Calculated properties

Compound	Space group	System	Functional	Remark	Result	experimental value
M'-gadolinium tantalate	-	-	r2SCAN	-	D_calc 8.81 g/cm³; formation energy with respect to competing phases -63 meV/atom; E_coh per atom 7.40 eV atom⁻¹	-
monoclinic TaVO3F4	Cc, No. 9	-	the RPA on formation and cohesion (on r2SCAN's orbitals)	-	E_f (RPA) -2.81 eV atom⁻¹	-
monoclinic Cu2Cd2O5	P2/c, No. 13	-	r2SCAN	-	V/N 12 Å³ per atom	-
tetragonal Sr2MoOS3	P4/mmm, No. 123	-	r2SCAN	the magnetic order is undecided	magnetic moment per atom 0.0 Bohr magnetons per atom	-
hexagonal FeGa3O6	P-6m2, No. 187	-	PBE0	-	V/N 10 Å³ per atom	-
monoclinic Tl2TeO6	P2/c, No. 13	-	r2SCAN+rVV10	-	magnetic moment per atom 0.0 Bohr magnetons per atom	-
monoclinic HfFe3Ag2As4	P21/m, No. 11	-	r2SCAN+rVV10	-	D_calc 8.57 g/cm³; formation energy with respect to competing phases 77 meV/atom; E_coh per atom 4.25 eV atom⁻¹; DOS at the Fermi level 0.43 per eV per atom	-
tetragonal Cu2TeS	P-4m2, No. 115	-	the learned potential PET-MAD, at its own relaxed structure and not DFT's	-	equilibrium volume predicted by a machine-learned interatomic potential 20.69 Å³ per atom; MLFF-predicted E_form after MLFF relaxation -0.197 eV atom⁻¹; formation energy with respect to competing phases, with relaxations and energies from the same ML interatomic potential -7 meV/atom	-
triclinic AgGeF3	P1, No. 1	-	r2SCAN	-	magnetic moment per atom 0.0 Bohr magnetons per atom	-
(100) orthorhombic MnCH3PO3·H2O surface	Pnma, No. 62	-	r2SCAN+rVV10	-	E_surf 0.1 J m⁻²	-
monoclinic magnesium scandium sulfide	C2/m, No. 12	-	PBEsol	-	D_calc 3.10 g/cm³; formation energy with respect to competing phases 33 meV/atom	-
Ba3Zn3N4	Pnna	-	r2SCAN	-	D_calc 5.72 g/cm³; formation energy with respect to competing phases 191 meV/atom; E_coh per atom 3.32 eV atom⁻¹	-
tetragonal Mn3RuN	P-4m2, No. 115	-	PBEsol	-	E_form -0.2 eV atom⁻¹	-
orthorhombic Zr2I3Br	Pmn21, No. 31	-	HSE06	-	calculated lowest direct bandgap 0.84 eV; calculated E_gap with SO coupling 0.77 eV	-
ZnMo3N6	R3m	-	r2SCAN	-	calculated lowest direct bandgap 1.61 eV	-
rhombohedral Hg4InSbSe4	R3m, No. 160	-	r2SCAN+rVV10	-	G-modulus 13 GPa; Young's modulus (Y) 37 GPa	-
trigonal LiZr2N3	P-3m1, No. 164	-	HSE06	-	E_form -1.5 eV atom⁻¹	-
YPt	Cmcm	compare: structure	RPBE	-	V0 (RPBE) 22.99 Å³ per atom; RPBE formation energy -1.248 eV atom⁻¹	YPt (phase not stated): formation enthalpy -208 kJ/mol, or -1.078 eV/atom (298 K, high temperature calorimetry)
orthorhombic Tb2FeCoSi2	Pmn21, No. 31	-	r2SCAN	4f moments left out	magnetic moment per atom 0.0 Bohr magnetons per atom	-
trigonal silver gallium sulfide	P3m1, No. 156	-	HSE06	-	calculated band gap Eg 1.8 eV	AgGaS2 (chalcopyrite, I-42d): band gap 2.55 eV
triclinic Cr2Si5O12	P-1, No. 2	-	r2SCAN+U	-	E_form -2.8 eV atom⁻¹	-
tetragonal CsAuBr3	I4/mcm, No. 140	-	r2SCAN+rVV10	-	magnetic moment per atom 0.0 Bohr magnetons per atom	-
tetragonal MgNi5As4	I4/mmm, No. 139	-	r2SCAN+rVV10	-	magnetic moment per atom 0.0 Bohr magnetons per atom	-
rhombohedral MnZn2Ga2P4	R3m, No. 160	-	r2SCAN+rVV10	-	maximum magnetic moment on an individual atom 3.75 Bohr magnetons; magnetic polarization J 0.00 T; energy of the lowest non-ferromagnetic order relative to the ferromagnetic state -264 meV per magnetic atom	-